Computed values

DLPNO-CCSD(T)/CBS//B3LYP-D4 plus ωB97M-V/SMD solvation gives the aq. reaction producing H2 + GeH(OH)(GeH3)2 from H2O + GeH2(GeH3)2 (in pure water, 1 M undissociated molecules, continuum solvation only) (remark: checked against only a few measurements) a free-energy change ΔG from reactants to products at 25 °C of 9.6 kJ/mol. PBEsol ΔSCF on r2SCAN geometries predicts that a Zr atom (bonded to 8 O at 2.10 to 2.53 Å; 3.2 Å from the defect's centre; 3.0 Å into the monoclinic ZrO2(010) from the electrode's outer plane) at H on O's site (2.0 Å into the monoclinic ZrO2(010) from the electrode's outer plane) in a stack of monoclinic ZrO2(010) slab contacted on both sides by TiN(001), with a surplus of 5.5 O atoms nm⁻² (remark: atoms' shifts narrowly missed their lab check; one small model of the interface; includes a wider rearrangement of the stack; atoms move off their sites; a final state screened by an electron from the metal, up to 1 eV under the poorly screened one; the shift's zero is unsure by a few tenths of an eV) has a Zr 3d CLS vs. the average BE 3–5.5 Å from the metal in defect-free m-ZrO2(010) of 0.19 eV, a Zr 3d core-level shift in the initial-state approximation, referenced to the average over sites 3–5.5 Å from the metal in defect-free m-ZrO2(010) of 0.52 eV and a screening part of the Zr 3d XPS chemical shift, measured from the mean line position 3–5.5 Å away from the metal in (010)-oriented monoclinic ZrO2 with the defect absent of -0.33 eV. transition-state theory on optB88-vdW//r2SCAN+rVV10 gives MoCl5 adsorbed on a full inhibitor layer of methanethiol (bound by MeSH → CH3S* + ½ H2; 7.8 per nm²), less one molecule per cell, on clean molybdenum (110) surface (slab cell with a surface area of 1.54 nm²) (remark: not checked against measurements; each molecule is taken to wait as the bound ion; the adsorbed precursor is ionized, so this holds only at about one per cell; with estimated vibrations) an Arrhenius desorption activation energy of the intact molecule at 400 °C of 2.17 eV, a log10 of the molecular desorption rate constant in s⁻¹ at 250 °C of -4.1, a log10 of the molecular desorption rate constant in s⁻¹ at 400 °C of 0.6 and a log10 of the molecular desorption rate constant in s⁻¹ at 550 °C of 3.5. transition-state theory on HSE06-D3(BJ)//r2SCAN+rVV10 predicts that the reaction H(g) + CH3* → CH2* + H2(g) (abstraction by a radical) at a surface Si atom at a step's edge on otherwise H-passivated 4H-SiC(000-1) surface with bilayer-high steps (neighbouring Si atom carrying H, lateral cell area 2.62 nm²) (remark: r2SCAN+rVV10 missed its lab check on barriers; a barrierless path may exist) has a log₁₀ of the rate of crossing the barrier from the gas, per free site, in s⁻¹, at p = 1 Torr and T = 1100 °C of 4.6, a log₁₀ of the rate of crossing the barrier from the gas, per free site, in s⁻¹, at p = 1 Torr and T = 1350 °C of 4.8 and a log₁₀ of the rate of crossing the barrier from the gas, per free site, in s⁻¹, at p = 1 Torr and T = 1600 °C of 4.9.